monoclinic HfO2 [P21/c], La on Hf's site next to interstitial H, net spin 1 μB at charge -1 and 0 μB at charge -2, in a metastable form at charge -1 / DFT-r2SCAN (remark: one charge is never the lowest (negative U); this method missed its lab check) / ε(-/2-) − Ev 1.79 eV / Ec − ε(-/2-) 2.80 eV
4H-silicon carbide [#186], N interstitial, M_tot = 1 μ_B at q = 0, M_tot = 0 μ_B at q = -1, metastable state at q = 0 / DFT-HSE06 / ε(0/-) − Ev 1.80 eV / Ec − ε(0/-) 1.34 eV
2H-tungsten disulphide, Al-for-W substitution / r2SCAN+rVV10 with HSE06 band edges (remark: a charge may not be stable; this method missed its lab check) / ε(2-/3-) − Ev 1.57 eV / Ec − ε(2-/3-) 0.01 eV
beta-Si3N4 [P63/m], C on Si's site next to interstitial H, net spin 1 μB at charge 0 and 0 μB at charge -1, in a metastable form at charge -1 / DFT-HSE06 (remark: one charge is never the lowest (negative U); it has rearranged away from the named sites) / ε(0/-) − Ev 4.10 eV / Ec − ε(0/-) 1.66 eV
diamond cubic silicon [#227], pair made of the C interstitial and an As substitutional, M_tot = 0 μ_B at q = +1, M_tot = 1 μ_B at q = 0, metastable state at q = 0 / DD-r2SCAN / ε(+/0) − Ev 0.68 eV / Ec − ε(+/0) 0.47 eV
monoclinic zirconium dioxide [#14], As-for-O substitution, lowest-energy configuration for each charge state / DD-r2SCAN (remark: not checked against measurements) / ε(+/-) − Ev 3.86 eV / dε(+1/-1)/dP, referenced to the VBM -32 meV/GPa / pressure coefficient of EC − ε(+1/-1) 34 meV/GPa
N_i (intralayer) in free-standing monolayer 2H-MoS₂ / r2SCAN+rVV10 (remark: the same atoms are lower as another defect; such values missed their lab check) / ε(+/0) − Ev 0.03 eV / Ec − ε(+/0) 1.74 eV / CTL (+1/0) w.r.t. vacuum -6.13 eV / ε(0/-) − Ev 1.40 eV / Ec − ε(0/-) 0.36 eV / CTL (0/-1) w.r.t. vacuum -4.76 eV